Calculations on Rh2In3 [P-3m1] (at 8 GPa) with PBEsol yield a minimum optical phonon frequency ω_min at the Γ point (imaginary modes negative) of 113.9 cm⁻¹. Calculations on Mg4SeTe3 [R3m] with r2SCAN (remark: without LO-TO splitting) yield a highest optical phonon frequency at Γ of 307 cm⁻¹.